{"formula": "NaLiCd₂Cl₆", "sg": "R3", "xc": "r²SCAN", "nearest neighbours (Li–Cl) [Å]": 2.58, "nearest neighbours (Cd–Cl) [Å]": 2.59, "nearest neighbours (Na–Cl) [Å]": 2.69}
{"formula": "LaAuZn₁₁", "sg": "C2/m", "xc": "r²SCAN", "nearest neighbours (Zn–Zn) [Å]": 2.56, "nearest neighbours (Au–Zn) [Å]": 2.58, "nearest neighbours (La–Zn) [Å]": 3.22}